At the RPBE//rev-vdW-DF2 level, hfac* + O* → CF3C(O)CC(CF3)O* + OH* on Ir(100) (hfac: hexafluoroacetylacetonate) (remark: the barrier may be too low, as DFT didn't follow the whole path) shows a reaction barrier referenced to the separately adsorbed reactants of 1.03 eV.
At the r²SCAN+rVV10//rev-vdW-DF2 level, the reaction MoBr4* + H* → MoBr3* + HBr* on Si-terminated Mo3Si(110) precovered with 14.8 H per nm² (1.35 nm² cell) (remark: the same calculation in rev-vdW-DF2 missed its lab check on clean surfaces' barriers; the layer rearranges into a higher form than its reference, and a lower one may exist; an adsorbed state may be short-lived; the barrier may be too high, as the path starts above the reactants' lowest state) shows a reaction barrier referenced to the separately adsorbed reactants of 2.19 eV.
At the optB88-vdW//rev-vdW-DF2 level, the reaction Ni(tmeda)Cl2* + AlH3* → Ni(tmeda)Cl* + AlH3Cl* on Al-terminated Ni2Al3(10-11) (tmeda: tetramethylethylenediamine) (remark: the same calculation in rev-vdW-DF2 missed its lab check; an earlier saddle may be higher) shows a reaction barrier referenced to the separately adsorbed reactants of 0.60 eV.
At the optB88-vdW//rev-vdW-DF2 level, the reaction WCl6* + H* → WCl5* + HCl* on Si-terminated tetragonal WSi2(112) precovered with 7.2 H per nm² (1.24 nm² of surface per periodic cell) (remark: the same calculation in rev-vdW-DF2 missed its lab check on clean surfaces' barriers; the layer rearranges into a higher form than its reference, and a lower one may exist; a ligand has nearly left the adsorbed molecule) shows a reaction barrier referenced to the separately adsorbed reactants of 2.08 eV.
According to r²SCAN+rVV10//rev-vdW-DF2, the reaction Mo(C6H6)2* + O* → Mo(cyclo[CCHCHCHCHCH])(C6H6)* + OH* on Mo(321) precovered with 10.8 O per nm² (1.67 nm² of surface per periodic cell) (remark: the same calculation in rev-vdW-DF2 missed its lab check on clean surfaces' barriers; includes a transfer of charge that depends on the cell, and is probably overstated; an adsorbed state may be short-lived; it may split as it lands; the barrier may be too high, as the path starts above the reactants' lowest state) has a reaction barrier referenced to the separately adsorbed reactants of 2.30 eV.
According to RPBE//rev-vdW-DF2, the reaction MoCp2* + H* → Mo(Cp)* + CpH* on Mo/N-terminated β-Mo2N(001) (remark: an adsorbate's ring lies on the surface, and has nearly left its metal; a lower path, on which other bonds change too, may exist; only an estimate, as no saddle converged) has a reaction barrier referenced to the separately adsorbed reactants of 2.32 eV.
According to optB88-vdW//rev-vdW-DF2, the reaction Hf(N(CH3)2)4(NH)* + H* → Hf(N(CH3)2)3(NH)* + HN(CH3)2* on Hf/N-terminated HfN(100) (remark: the same calculation in rev-vdW-DF2 missed its lab check; a much lower path may exist) has a reaction barrier referenced to the separately adsorbed reactants of 2.11 eV.
At the rev-vdW-DF2 level, the reaction of adsorbed cyclo[C(CHCH2)CHCHCHCH] with adsorbed O to adsorbed cyclo[C(CHCH)CHCHCHCH] and OH on Rh(100) (remark: this method missed its lab check) shows a reaction barrier referenced to the separately adsorbed reactants of 1.22 eV.
According to rev-vdW-DF2, the reaction Ru(cymene)(chd)* + O* → Ru(cymene)* + cyclo[CH(O)CH2CH2CHCHCH]* on Ru(0001) precovered with 7.5 O per nm² (1.59 nm² cell, chd: 1,3-cyclohexadiene, cymene: p-cymene) (remark: this method missed its lab check on clean surfaces' barriers; includes a transfer of charge that depends on the cell, and is probably overstated; the path may rise further; only an estimate, as no saddle converged) has a reaction barrier referenced to the separately adsorbed reactants of 1.47 eV.
According to RPBE//rev-vdW-DF2, the reaction Ti(CH3)* + H* → Ti* + CH4* on Si/Ti-terminated C54-TiSi2(131) (axes a < b < c) (remark: the saddle is only one stage's, and another may be higher; DFT didn't follow the whole path) has a reaction barrier referenced to the separately adsorbed reactants of 0.81 eV.
According to optB88-vdW//rev-vdW-DF2, the reaction Al(CH3)* + H* → Al* + CH4* on Al/Cu-terminated θ-CuAl2(101) (remark: the same calculation in rev-vdW-DF2 missed its lab check) has a reaction barrier referenced to the separately adsorbed reactants of 1.69 eV.
At the optB88-vdW//rev-vdW-DF2 level, the reaction H2* + I* → HI* + H* on Sc/Si-terminated ScSi(010) (axes c < a < b) (remark: the same calculation in rev-vdW-DF2 missed its lab check) shows a reaction barrier referenced to the separately adsorbed reactants of 1.95 eV.
At the r²SCAN+rVV10//rev-vdW-DF2 level, the reaction Al(CH3)3Cl* + Cu* → Al(CH3)2Cl* + Cu(CH3)* on Al/Cu-terminated η2-CuAl(001) (axes b < c < a) (remark: the same calculation in rev-vdW-DF2 missed its lab check) shows a reaction barrier referenced to the separately adsorbed reactants of 0.59 eV.
According to RPBE//rev-vdW-DF2, the reaction TiI4* + H* → TiI3* + HI* on Al-terminated γ-TiAl(110) precovered with 8.8 H per nm² (1.37 nm² cell) (remark: the barrier may be too high, as the path starts above the reactants' lowest state; the layer rearranges into a higher form than its reference, and a lower one may exist; the path's real top is probably higher; only an estimate, as no saddle converged) has a reaction barrier referenced to the separately adsorbed reactants of 2.53 eV.
At the optB88-vdW//rev-vdW-DF2 level, the reaction Ni(CH2CHCH2)(Cp)* + H* → Ni(Cp)* + CH3CHCH2* on Ni-terminated δ-Ni2Si(100) (axes b < a < c) precovered with 7.6 H per nm² (1.05 nm² of surface per periodic cell) (remark: the same calculation in rev-vdW-DF2 missed its lab check on clean surfaces' barriers; the layer rearranges into a higher form than its reference, and a lower one may exist; an adsorbate's ring lies on the surface, and has nearly left its metal; the barrier may be too low, as DFT didn't follow the whole path; DFT didn't follow the whole path) shows a reaction barrier referenced to the separately adsorbed reactants of 0.72 eV.
At the RPBE//rev-vdW-DF2 level, the CoCl2* + SiH3* → CoCl* + SiH3Cl* step on the (110) surface of CoSi2 with mixed Co/Si termination (remark: further bonds break past the saddle) shows a reaction barrier referenced to the separately adsorbed reactants of 1.02 eV.
At the RPBE//rev-vdW-DF2 level, the reaction MoOCl4* + SiCl3* → MoOCl3* + SiCl4* on Si-terminated Mo5Si3(110) (remark: the barrier may be too low, as DFT didn't follow the whole path; a much lower path may exist) shows a reaction barrier referenced to the separately adsorbed reactants of 1.65 eV.
At the RPBE//rev-vdW-DF2 level, the surface reaction NH3* + O* ⟶ NH2* + OH* over a ZrSi2(021) slab with Si termination, in the c < a < b axis setting shows a reaction barrier referenced to the separately adsorbed reactants of 0.57 eV.
At the optB88-vdW//rev-vdW-DF2 level, the reaction of adsorbed Ti(CH3)Cl3 with adsorbed Si to form adsorbed Ti(CH3)Cl2 and adsorbed SiCl on Si/Ti-terminated Ti5Si3(0001) (remark: the same calculation in rev-vdW-DF2 missed its lab check; the program warned about an electronic state; the barrier may be too low, as DFT didn't follow the whole path) shows a reaction barrier referenced to the separately adsorbed reactants of 0.85 eV.
At the rev-vdW-DF2 level, the reaction MoCl4* + H* → MoCl3* + HCl* on Mo/Si-terminated tetragonal MoSi2(110) (remark: this method missed its lab check; the path's real top is probably higher; only an estimate, as no saddle converged) shows a reaction barrier referenced to the separately adsorbed reactants of 1.85 eV.
At the r²SCAN+rVV10//rev-vdW-DF2 level, the reaction Zr(CH3)CpCl2* + H* → ZrCpCl2* + CH4* on Al-terminated D023-ZrAl3(110) (remark: the same calculation in rev-vdW-DF2 missed its lab check) shows a reaction barrier referenced to the separately adsorbed reactants of 0.90 eV.
According to optB88-vdW//rev-vdW-DF2, the reaction NbBr5* + Si* → NbBr4* + SiBr* on Si-terminated NbSi2(10-12) precovered with 13.7 Si per nm² (1.53 nm² of surface per periodic cell) (remark: the same calculation in rev-vdW-DF2 missed its lab check on clean surfaces' barriers; the surface itself rearranges; the layer has a lower arrangement that the search missed) has a reaction barrier referenced to the separately adsorbed reactants of 0.64 eV.
At the rev-vdW-DF2 level, the reaction Si2H6* + Cl* → SiH3SiH2* + HCl* on Si-terminated NiSi2(111) precovered with 8.7 Cl per nm² (1.15 nm² of surface per periodic cell) (remark: this method missed its lab check on clean surfaces' barriers; the surface itself rearranges; the layer rearranges into a higher form than its reference, and a lower one may exist; the barrier may be too high, as the path starts above the reactants' lowest state; a lower path, on which other bonds change too, may exist) shows a reaction barrier referenced to the separately adsorbed reactants of 2.61 eV and a transition-state energy relative to the separately adsorbed products of 1.99 eV.
At the rev-vdW-DF2 level, the reaction Si2H6* + I* → SiH3SiH2* + HI* on Si-terminated HfSi(210) (axes b < c < a) (remark: this method missed its lab check; an adsorbate has partly split; the barrier may be too low, as DFT didn't follow the whole path; the barrier may be far too high, as the path may not begin at the reactant's lowest pose) shows a reaction barrier referenced to the separately adsorbed reactants of 1.79 eV.